DFT results

According to DFT-LDA, Fe3CoMnNi (P4mm) (remark: doubtful) has a density of states within about 0.2 eV of the Fermi level of 1.585 states/eV per atom. At the DFT (PBEsol) level, rhombohedral Li2CuAlAs2 (R3m, No. 160) (2.5 GPa) shows a density of states within about 0.2 eV of the Fermi level of 0.069 states/eV per atom. At the DFT (PBE) level, cubic AgAs3 (Pm-3m, No. 221) shows a density of states within about 0.2 eV of the Fermi level of 0.625 states/eV per atom. According to rev-vdW-DF2, orthorhombic LiSn2Si4 (Amm2, No. 38) (remark: doubtful) has a density of states within about 0.2 eV of the Fermi level of 0.429 states/eV per atom. According to DFT (PBE), rhombohedral Hf3Zr2N5 (R-3m, No. 166) (uniaxial ε_[010] = +3%, ε⊥ = 0) has a density of states within about 0.2 eV of the Fermi level of 0.326 states/eV per atom, an energy relative to the unstrained cell of 14.32 meV/atom and a uniaxial stress, positive in tension of 12.76 GPa. At the DFT (PBE) level, CaFe2HfO6 (R32) shows a density of states within about 0.2 eV of the Fermi level of 0.487 states/eV per atom, a spin polarisation near the Fermi level of -78.54 % and a largest spin moment on one atom of 2.657 μB. At the LAK level, monoclinic CuGeSSe (Pm, No. 6) shows a density of states within about 0.2 eV of the Fermi level of 0.416 states/eV per atom. At the DFT (PBE) level, YNbInC (P63mc) shows a density of states within about 0.2 eV of the Fermi level of 0.417 states/eV per atom. At the DFT (r2SCAN) level, monoclinic Ag2In3 (C2/m, No. 12) (remark: doubtful: the k-mesh, or the interpolation on it, may be too coarse) shows a density of states within about 0.2 eV of the Fermi level of 0.335 states/eV per atom. At the DFT (PBEsol) level, rhombohedral AgCu4NiSn2 (R3m, No. 160) (2 GPa) shows a density of states within about 0.2 eV of the Fermi level of 0.305 states/eV per atom. At the DFT (r2SCAN) level, B2 TiCu shows a density of states within about 0.2 eV of the Fermi level of 0.501 states/eV per atom, a mean Fermi velocity of 3.993 10⁵ m/s, a spin polarisation near the Fermi level of -18.21 % and a largest spin moment on one atom of 0.673 μB. According to DFT (PBEsol), an isolated sheet of TaS2 (using the HfS2 cell parameters) has a density of states within about 0.2 eV of the Fermi level of 0.746 states/eV per atom.